According to r2SCAN+rVV10, the reaction Zr* + HCOOH(g) → Zr(HCOO)* + H* (on O) at a top Zr atom (originally bonded to 6 O) on clean (-111)-oriented slab of monoclinic ZrO2 (1.33 nm² cell) (remark: not checked against measurements) has an energy of reaction for ligand uptake of -2.76 eV.
According to RPBE//r2SCAN+rVV10, the reaction Hf* + F* + H2(g) → HfH* + HF(g) at a top Hf atom (originally bonded to 5 F and 1 O) on amorphous-phase HfO2, θ(F) = 6.7 nm⁻² (1.19 nm² cell) (remark: not checked against measurements; one patch of a glass that a learned potential made; the surface is metastable, as it has a lower form) has an energy of reaction for ligand uptake of 1.78 eV.
According to r2SCAN+rVV10, the reaction AlI2* + F* + SiI4(g) → AlI3* + SiFI3(g) at a top Al atom (originally bonded to 3 O and 3 F) on fluorinated α-Al2O3(0001), θ(F) = 15.3 nm⁻² (1.37 nm² cell) (remark: not checked against measurements) has an energy of reaction for ligand uptake of 0.42 eV.
At the RPBE//r2SCAN+rVV10 level, the reaction Ga(hfac)* + F* + Hhfac(g) → Ga(hfac)2* + HF(g) at a top Ga atom (originally bonded to 5 F) on GaF3(01-12) slab at its fivefold-coordinated site (2.01 nm² cell) (remark: not checked against measurements; a state may be metastable) shows an energy of reaction for ligand uptake of 2.25 eV.
At the HSE06-D3(BJ)//r2SCAN+rVV10 level, the reaction Ti* + CH3OH(g) → Ti(OCH3)* + H* (on O) at a top Ti atom (originally bonded to 5 O) on clean rutile TiO2(110) surface (1.15 nm² cell) (remark: not checked against measurements; sensitive to the slab's thickness) shows an energy of reaction for ligand uptake of -1.50 eV.
At the rev-vdW-DF2//r2SCAN+rVV10 level, the reaction HfCl* + F* + HCl(g) → HfCl2* + HF(g) at a top Hf atom (originally bonded to already come out onto the surface, 6.3 Å from its site, and has 6 F) on fluorinated (-111)-oriented slab of monoclinic HfO2 with 18.3 × 10¹⁴ fluorine atoms per cm² (in a rebuilt form of the surface, 1.31 nm² cell) (remark: not checked against measurements; the surface has many rebuilt forms, and lower ones may exist; the surface is metastable, as it has a lower form) shows an energy of reaction for ligand uptake of 0.26 eV.
At the rev-vdW-DF2//r2SCAN+rVV10 level, the reaction Zr* + F* + CH4(g) → Zr(CH3)* + HF(g) at a top Zr atom (originally bonded to 6 F) on (-111)-oriented β-ZrF4 surface (1.80 nm² cell) (remark: not checked against measurements) shows an energy of reaction for ligand uptake of 2.47 eV.
According to r2SCAN+rVV10, the reaction Zn* + F* + HCOOH(g) → Zn(HCOO)* + HF(g) at a top Zn atom (originally bonded to 5 F) on ZnF2(110) (1.65 nm² cell) (remark: not checked against measurements) has an energy of reaction for ligand uptake of -0.61 eV.
According to r2SCAN+rVV10, the reaction HfCl3* + F* + SiCl4(g) → HfCl4* + SiFCl3(g) at a top Hf atom (originally bonded to 6 F) on HfF4(100) (1.52 nm² cell) (remark: not checked against measurements; a state may be metastable) has an energy of reaction for ligand uptake of 0.29 eV.
At the rev-vdW-DF2//r2SCAN+rVV10 level, the reaction Zn(THF)* + THF(g) → Zn(THF)2* at a top Zn atom (originally bonded to 4 F and 1 O) on (10-10) surface of fluorinated wurtzite-type ZnO, 11.9 F atoms/nm² (1.34 nm² cell) (remark: not checked against measurements; the surface is metastable, as it has a lower form) shows an energy of reaction for ligand uptake of -0.92 eV.
According to RPBE//r2SCAN+rVV10, the reaction AlCl* + F* + HCl(g) → AlCl2* + HF(g) at a top Al atom (originally bonded to 5 F) on five-coordinate site of α-AlF3(01-12) (1.92 nm² cell) (remark: not checked against measurements; a state may be metastable) has an energy of reaction for ligand uptake of 0.74 eV.
According to r2SCAN+rVV10, the reaction Ga* + F* + CH3COOH(g) → Ga(CH3COO)* + HF(g) at a top Ga atom (originally bonded to 3 F and 2 O) on fluorinated β-Ga2O3(010), with 11.6 F per nm² (1.37 nm² cell) (remark: not checked against measurements; the surface is metastable, as it has a lower form) has an energy of reaction for ligand uptake of -1.18 eV.
According to HSE06-D3(BJ)//r2SCAN+rVV10, the reaction HfH* + F* + SiH4(g) → HfH2* + SiH3F(g) at a top Hf atom (originally bonded to 6 F) on amorphous HfF4 (1.39 nm² cell) (remark: not checked against measurements; one site of one small amorphous model) has an energy of reaction for ligand uptake of 0.56 eV.
At the rev-vdW-DF2//r2SCAN+rVV10 level, the reaction Co* + CO(g) → Co(CO)* at a top Co atom (originally bonded to 5 Cl) on CoCl2(10-14) facet (1.49 nm² cell) (remark: not checked against measurements; another spin state is close in energy) shows an energy of reaction for ligand uptake of -0.68 eV.
According to r2SCAN+rVV10, the reaction Al* + F* + Sn(acac)2(g) → Al(acac)* + SnF(acac)(g) at a top Al atom (originally bonded to 4 F and 2 O) on amorphous AlOF (in a rebuilt form of the surface, 1.39 nm² cell) (remark: not checked against measurements; one site of one small amorphous model) has an energy of reaction for ligand uptake of -1.23 eV.
According to rev-vdW-DF2//r2SCAN+rVV10, the reaction Mg(acac)* + Hacac(g) → Mg(acac)2* + H* (on O) at a top Mg atom (originally bonded to 5 O) on unpassivated MgO(100) surface (1.41 nm² cell) (remark: not checked against measurements; a state may be metastable; crowded by its periodic images) has an energy of reaction for ligand uptake of -1.06 eV.
According to r2SCAN+rVV10, the reaction RhCl2* + PMe3(g) → RhCl2(PMe3)* at the added Rh atom (originally bonded to 3 Rh) on Rh(111) with an adatom (1.55 nm² cell) (remark: not checked against measurements; a state may be metastable; its electronic state is in doubt; r2SCAN+rVV10's magnetism here may be an artefact) has an energy of reaction for ligand uptake of -2.39 eV.
According to RPBE//r2SCAN+rVV10, the reaction Sc(CH3)* + F* + CH4(g) → Sc(CH3)2* + HF(g) at a top Sc atom (originally bonded to 6 F) on ScF3(100) (6-fold coordinated site) (1.62 nm² cell) (remark: not checked against measurements) has an energy of reaction for ligand uptake of 3.35 eV.
According to RPBE//r2SCAN+rVV10, the reaction Ir* + Hacac(g) → Ir(acac)* + 0.5 H2(g) at the added Ir atom (originally bonded to 3 Ir) on Ir(111) with an adatom (1.59 nm² cell) (remark: not checked against measurements; its electronic state is in doubt) has an energy of reaction for ligand uptake of -1.06 eV.
At the HSE06-D3(BJ)//r2SCAN+rVV10 level, the reaction Y* + F* + HCOOH(g) → Y(HCOO)* + HF(g) at a top Y atom (originally bonded to 3 O and 3 F) on fluorinated (111) surface of cubic bixbyite Y2O3, 3.1 F atoms/nm² (1.94 nm² cell) (remark: not checked against measurements; a state may be metastable) shows an energy of reaction for ligand uptake of 0.12 eV.
At the r2SCAN+rVV10 level, the reaction Sn(Me2amd)* + H(Me2amd)(g) → Sn(Me2amd)2* + H* (on O) (Me2amd = N,N'-dimethylacetamidinate) at a top Sn atom (originally bonded to 5 O) on bare rutile SnO2(110) (1.29 nm² cell) (remark: not checked against measurements; a state may be metastable; sensitive to the slab's thickness) shows an energy of reaction for ligand uptake of -0.64 eV.